{"formula": "YAg4Zn2 intermetallic", "sg": "I4/mmm", "case": "start: r²SCAN", "xc": "G0W0@r²SCAN", "τe at 2 eV (G₀W₀) [fs]": 5.9, "electron λ_inel (2 eV, G₀W₀) [nm]": 2.4, "hot-hole lifetime at 2 eV (G0W0) [fs]": 6.3, "inelastic mean free path (IMFP) of 2 eV holes from G₀W₀ [nm]": 5.9, "electron λ_inel (5 eV, G₀W₀) [nm]": 1.2}
{"formula": "SrRh2B2 (strontium rhodium boride)", "sg": "I4/mmm", "xc": "G0W0@r²SCAN", "τe at 2 eV (G₀W₀) [fs]": 6.7, "electron λ_inel (2 eV, G₀W₀) [nm]": 3.6, "electron λ_inel (5 eV, G₀W₀) [nm]": 1.1, "hot-hole lifetime at 2 eV (G0W0) [fs]": 11.5, "inelastic mean free path (IMFP) of 2 eV holes from G₀W₀ [nm]": 4.0}
{"formula": "Sr3Rh2 intermetallic", "sg": "Cmmm", "xc": "G0W0@r²SCAN", "τe at 2 eV (G₀W₀) [fs]": 3.4, "electron λ_inel (2 eV, G₀W₀) [nm]": 1.2, "electron λ_inel (5 eV, G₀W₀) [nm]": 0.4, "hot-hole lifetime at 2 eV (G0W0) [fs]": 2.4, "inelastic mean free path (IMFP) of 2 eV holes from G₀W₀ [nm]": 0.5}
{"formula": "C2GaTi3 MAX phase", "xc": "G0W0@r²SCAN", "τe at 2 eV (G₀W₀) [fs]": 8.5, "electron λ_inel (2 eV, G₀W₀) [nm]": 2.6, "electron λ_inel (5 eV, G₀W₀) [nm]": 0.5, "hot-hole lifetime at 2 eV (G0W0) [fs]": 10.4, "inelastic mean free path (IMFP) of 2 eV holes from G₀W₀ [nm]": 3.53}
{"formula": "Y2Ni3 intermetallic", "sg": "Cmce", "xc": "G0W0@r²SCAN", "τe at 2 eV (G₀W₀) [fs]": 4.5, "electron λ_inel (2 eV, G₀W₀) [nm]": 1.2, "electron λ_inel (5 eV, G₀W₀) [nm]": 0.4, "hot-hole lifetime at 2 eV (G0W0) [fs]": 3.8, "inelastic mean free path (IMFP) of 2 eV holes from G₀W₀ [nm]": 0.4}
{"formula": "D0a MoNi3", "xc": "G0W0@r²SCAN", "τe at 2 eV (G₀W₀) [fs]": 4.4, "electron λ_inel (2 eV, G₀W₀) [nm]": 1.8, "electron λ_inel (5 eV, G₀W₀) [nm]": 1.4, "hot-hole lifetime at 2 eV (G0W0) [fs]": 3.8, "inelastic mean free path (IMFP) of 2 eV holes from G₀W₀ [nm]": 0.6}
{"formula": "Hf2Ga3 intermetallic", "sg": "I4/mmm", "xc": "G0W0@r²SCAN", "τe at 2 eV (G₀W₀) [fs]": 8.9, "electron λ_inel (2 eV, G₀W₀) [nm]": 5.1, "electron λ_inel (5 eV, G₀W₀) [nm]": 1.02, "hot-hole lifetime at 2 eV (G0W0) [fs]": 5.7, "inelastic mean free path (IMFP) of 2 eV holes from G₀W₀ [nm]": 3.3}
{"formula": "Ti4Ir3", "sg": "P-1", "xc": "G0W0@r²SCAN", "τe at 2 eV (G₀W₀) [fs]": 3.06, "electron λ_inel (2 eV, G₀W₀) [nm]": 0.8, "electron λ_inel (5 eV, G₀W₀) [nm]": 0.6, "hot-hole lifetime at 2 eV (G0W0) [fs]": 8.3, "inelastic mean free path (IMFP) of 2 eV holes from G₀W₀ [nm]": 2.6}
{"formula": "NbMoB", "sg": "Cmcm", "xc": "G0W0@r²SCAN", "τe at 2 eV (G₀W₀) [fs]": 12.4, "electron λ_inel (2 eV, G₀W₀) [nm]": 5.4, "electron λ_inel (5 eV, G₀W₀) [nm]": 1.2, "hot-hole lifetime at 2 eV (G0W0) [fs]": 12.2, "inelastic mean free path (IMFP) of 2 eV holes from G₀W₀ [nm]": 4.3}
{"formula": "Pd4Sn", "sg": "I4/m", "xc": "G0W0@r²SCAN", "τe at 2 eV (G₀W₀) [fs]": 8.9, "electron λ_inel (2 eV, G₀W₀) [nm]": 9.3, "electron λ_inel (5 eV, G₀W₀) [nm]": 2.21, "hot-hole lifetime at 2 eV (G0W0) [fs]": 3.2, "inelastic mean free path (IMFP) of 2 eV holes from G₀W₀ [nm]": 0.7}
{"formula": "Zr2AlSi2 (zirconium aluminum silicide)", "sg": "Immm", "xc": "G0W0@r²SCAN", "τe at 2 eV (G₀W₀) [fs]": 8.8, "electron λ_inel (2 eV, G₀W₀) [nm]": 4.6, "electron λ_inel (5 eV, G₀W₀) [nm]": 1.0, "hot-hole lifetime at 2 eV (G0W0) [fs]": 13.2, "inelastic mean free path (IMFP) of 2 eV holes from G₀W₀ [nm]": 4.3}
{"formula": "Nb4As3 (niobium arsenide)", "sg": "Cmcm", "xc": "G0W0@r²SCAN", "τe at 2 eV (G₀W₀) [fs]": 6.0, "electron λ_inel (2 eV, G₀W₀) [nm]": 1.2, "electron λ_inel (5 eV, G₀W₀) [nm]": 0.38, "hot-hole lifetime at 2 eV (G0W0) [fs]": 8.3, "inelastic mean free path (IMFP) of 2 eV holes from G₀W₀ [nm]": 1.5}
{"formula": "ScZr3N4", "sg": "Pm-3m", "xc": "G0W0@r²SCAN", "τe at 2 eV (G₀W₀) [fs]": 6.7, "electron λ_inel (2 eV, G₀W₀) [nm]": 5.3, "electron λ_inel (5 eV, G₀W₀) [nm]": 1.38, "hot-hole lifetime at 2 eV (G0W0) [fs]": 6.5, "inelastic mean free path (IMFP) of 2 eV holes from G₀W₀ [nm]": 5.6}
{"formula": "ScIn2Se4 (scandium indium selenide)", "sg": "R-3m", "xc": "G0W0@r²SCAN", "τe at 2 eV (G₀W₀) [fs]": 1.5, "electron λ_inel (2 eV, G₀W₀) [nm]": 0.3, "electron λ_inel (5 eV, G₀W₀) [nm]": 0.6}
{"formula": "VWNi6 intermetallic", "sg": "P4/mmm", "case": "start: r²SCAN", "xc": "G0W0@r²SCAN", "τe at 2 eV (G₀W₀) [fs]": 3.6, "electron λ_inel (2 eV, G₀W₀) [nm]": 1.3, "hot-hole lifetime at 2 eV (G0W0) [fs]": 4.4, "inelastic mean free path (IMFP) of 2 eV holes from G₀W₀ [nm]": 0.8, "electron λ_inel (5 eV, G₀W₀) [nm]": 1.1}
{"formula": "Pt3Cu4Zn", "sg": "Immm", "xc": "G0W0@r²SCAN", "τe at 2 eV (G₀W₀) [fs]": 10.6, "electron λ_inel (2 eV, G₀W₀) [nm]": 12.3, "electron λ_inel (5 eV, G₀W₀) [nm]": 2.6, "hot-hole lifetime at 2 eV (G0W0) [fs]": 6.5, "inelastic mean free path (IMFP) of 2 eV holes from G₀W₀ [nm]": 1.0}
{"formula": "BaTiSe3", "sg": "P63/mmc", "xc": "G0W0@r²SCAN", "τe at 2 eV (G₀W₀) [fs]": 3.6, "electron λ_inel (2 eV, G₀W₀) [nm]": 0.9, "electron λ_inel (5 eV, G₀W₀) [nm]": 1.4, "hot-hole lifetime at 2 eV (G0W0) [fs]": 2.7, "inelastic mean free path (IMFP) of 2 eV holes from G₀W₀ [nm]": 0.9}
{"formula": "Co3Ga2Ge", "sg": "Cmmm", "xc": "G0W0@r²SCAN", "τe at 2 eV (G₀W₀) [fs]": 8.2, "electron λ_inel (2 eV, G₀W₀) [nm]": 5.0, "electron λ_inel (5 eV, G₀W₀) [nm]": 2.4, "hot-hole lifetime at 2 eV (G0W0) [fs]": 4.3, "inelastic mean free path (IMFP) of 2 eV holes from G₀W₀ [nm]": 0.8}
{"formula": "ScZrN", "sg": "P-6m2", "xc": "G0W0@r²SCAN", "τe at 2 eV (G₀W₀) [fs]": 4.6, "electron λ_inel (2 eV, G₀W₀) [nm]": 1.6, "electron λ_inel (5 eV, G₀W₀) [nm]": 0.3, "hot-hole lifetime at 2 eV (G0W0) [fs]": 1.9, "inelastic mean free path (IMFP) of 2 eV holes from G₀W₀ [nm]": 0.6}
{"formula": "Hf3BeN (hafnium beryllium nitride)", "sg": "Cmcm", "xc": "G0W0@r²SCAN", "τe at 2 eV (G₀W₀) [fs]": 5.0, "electron λ_inel (2 eV, G₀W₀) [nm]": 1.9, "electron λ_inel (5 eV, G₀W₀) [nm]": 0.6, "hot-hole lifetime at 2 eV (G0W0) [fs]": 2.8, "inelastic mean free path (IMFP) of 2 eV holes from G₀W₀ [nm]": 0.8}
{"formula": "Sc2PdGe", "sg": "Fm-3m", "xc": "G0W0@r²SCAN", "τe at 2 eV (G₀W₀) [fs]": 3.3, "electron λ_inel (2 eV, G₀W₀) [nm]": 1.2, "electron λ_inel (5 eV, G₀W₀) [nm]": 0.4, "hot-hole lifetime at 2 eV (G0W0) [fs]": 4.9, "inelastic mean free path (IMFP) of 2 eV holes from G₀W₀ [nm]": 3.7}
{"formula": "NbMo4 intermetallic", "sg": "C2/m", "xc": "G0W0@r²SCAN", "τe at 2 eV (G₀W₀) [fs]": 14.6, "electron λ_inel (2 eV, G₀W₀) [nm]": 6.0, "electron λ_inel (5 eV, G₀W₀) [nm]": 1.3, "hot-hole lifetime at 2 eV (G0W0) [fs]": 10.9, "inelastic mean free path (IMFP) of 2 eV holes from G₀W₀ [nm]": 4.6}
{"formula": "Sc2Mo", "sg": "P4/nmm", "xc": "G0W0@r²SCAN", "τe at 2 eV (G₀W₀) [fs]": 3.6, "electron λ_inel (2 eV, G₀W₀) [nm]": 0.8, "electron λ_inel (5 eV, G₀W₀) [nm]": 0.3, "hot-hole lifetime at 2 eV (G0W0) [fs]": 3.1, "inelastic mean free path (IMFP) of 2 eV holes from G₀W₀ [nm]": 0.8}
{"formula": "Sc3Bi2Se", "sg": "Fddd", "xc": "G0W0@r²SCAN", "τe at 2 eV (G₀W₀) [fs]": 2.4, "electron λ_inel (2 eV, G₀W₀) [nm]": 0.5, "electron λ_inel (5 eV, G₀W₀) [nm]": 0.6, "hot-hole lifetime at 2 eV (G0W0) [fs]": 11.0, "inelastic mean free path (IMFP) of 2 eV holes from G₀W₀ [nm]": 2.75}